DFT results

- amorphous In-Ga-Zn oxide (In:Ga:Zn = 1:1:2), nearest metal to an H on metal at interstitial H (charge -1): HSE06 on r2SCAN geometries (remark: such values missed their lab check; a learned potential made the glass; some sites include a lasting rearrangement of the glass; most sites probably have a lower form) size of the quadrupole coupling C_Q of ⁶⁷Zn (mean over 14 sites where that is Zn) 24.6 MHz, size of the quadrupole coupling C_Q of ⁶⁷Zn (lowest of 14 sites where that is Zn) 5.9 MHz, size of the quadrupole coupling C_Q of ⁶⁷Zn (highest of 14 sites where that is Zn) 44.4 MHz, scatter (1σ) of the size of the quadrupole coupling C_Q of ⁶⁷Zn (over 14 sites where that is Zn) 10.2 MHz, size of the quadrupole coupling C_Q of ⁶⁷Zn (mean over the 9 sites where it's bonded to 3 O and 1 H) 27.5 MHz, size of the quadrupole coupling C_Q of ⁶⁷Zn (mean over the 4 sites where it's bonded to 4 O and 1 H) 21.2 MHz
- 2H-molybdenum diselenide, Sb replacing Mo, Δμ_i = 0 for all elements, relative to the elemental phases: rev-vdW-DF2 with HSE06 band edges (remark: not checked against measurements) formation energy with Fermi level in mid gap 4.27 eV, most stable charge with Fermi level in mid gap -1 e
- N_O defect in a-In-Ga-Zn-O with a cation ratio of In:Ga:Zn = 1:2:1, original O-site coordination: Ga, Zn and In at 1.85, 1.94 and 2.27 Å, respectively: HSE (remark: a learned potential made the glass; not checked against measurements, and a related check on crystals missed; the RPA puts such levels lower in energy; one site in one model) transition level below conduction band (+1/-1) 1.07 eV
- amorphous Ga-Zn oxide (Ga:Zn = 5:1), Ga atom (neighbours O at 1.86, 1.87 and 1.91 Å; H at 2.18 Å; nearest metal Ga at 3.07 Å; 1.7 Å from the defect) with the most spin in its sphere at an O vacancy holding one H (charge 0; as H on metal; the missing O was bonded to 3 Ga; nearest metals Ga at 1.7 Å, Ga at 1.8 Å, Ga at 2.0 Å, Ga at 3.2 Å and Ga at 3.5 Å): HSE06 on r2SCAN geometries (remark: not checked against measurements; a learned potential made the glass; this method's Ga and In couplings were 30 to 70% too small in two measured radicals; the isotropic part lacks core polarization; this form is never the stable one in HSE06) isotropic ⁶⁹Ga hyperfine coupling 2399 MHz, principal ⁶⁹Ga hyperfine value (smallest in size) 2341 MHz, principal ⁶⁹Ga hyperfine value (middle in size) 2341 MHz, principal ⁶⁹Ga hyperfine value (largest in size) 2516 MHz
- bare non-crystalline InGaZnO4, C atom (bonded to H and 2 C, and to Zn of the surface) of intact adsorbed MgCp2, adsorption density 0.86 nm⁻²: HSE06 ΔSCF on r2SCAN+rVV10 geometries (remark: its lab check passed, but had no case like this; one small patch, and a learned potential made the glass; partly dissociated, with a bond stretched by over 18%; at best metastable, as a reacted form is lower) core-level C 1s binding energy (from the vacuum level of the adsorbate-free surface, calibrated to one measured line) 289.93 eV
- reaction Ru(acac)2(CO)2* → Ru(CH3C(O)CHC(CH2)O)(acac)(CO)2* + H* on Ru(0001) precovered with 7.5 H per nm², 1.59 nm² cell, acac: acetylacetonate: rev-vdW-DF2 C-H distance in the transition state (breaking bond) 1.41 Å, magnitude of the transition state's imaginary frequency (rigid slab) 712 cm-1, net Bader charge on the adsorbate in the transition state -0.93 e, zero-point correction to the forward barrier -0.13 eV
- reaction Mo((CH3)3CN)2* + O* → Mo(CH3C(CH2)(CH3)N)((CH3)3CN)* + OH* on Mo(110): rev-vdW-DF2 (remark: this method puts whole depositions too far uphill; a ligand is bound by another atom than usual) reaction energy (each species adsorbed separately) 0.42 eV
- amorphous Si3N4 with NH2 and NH surface densities of 4.3 and 4.3 nm⁻², respectively, C atom (bonded to 3 H and C; one of 3 alike) of intact adsorbed AlEt3, adsorption density 0.86 nm⁻²: r2SCAN on r2SCAN+rVV10 geometries (remark: one small patch, and a learned potential made the glass; the surface is metastable, as it has a lower form) Bader charge of C (ground state) 0.00 e, Bader charge of C (with the core hole, counting its charge) -1.08 e, adsorbate's gain of Bader electrons with the core hole (which overstates the charge transfer) 0.07, range of the initial-state C 1s shifts over the like atoms (highest less lowest) 0.28 eV